First-principles data

With PBEsol on HSE06 geometries, we obtain for sodium at the aluminum position in wurtzite AlN (P6_3mc, #186) (charge 0, spin 1, about Cs symmetry, nucleus: N with 3 Al at 1.81 to 1.82 Å and 1 Na at 2.15 Å, 3.6 Å from the atom with the most spin) an isotropic ¹⁴N hfcc of 1.34 MHz, a nitrogen-14 anisotropic hyperfine parameter (A∥ − a)/2 of 3.31 MHz, a ¹⁴N nuclear quadrupole coupling constant of 0.42 MHz and a net spin within the atom's Voronoi cell of 0.149 electrons.